Computed values

compound  case  theory  magnitude of the dipole moment [D]
gaseous SF  name: sulfur monofluoride  ωB97M-V without VV10//ωB97X-D3(BJ)  0.78
gaseous AlMe2(dmp)  name: (3-dimethylaminopropyl)dimethylaluminium  ωB97M-V without VV10//ωB97X-D3(BJ)  4.19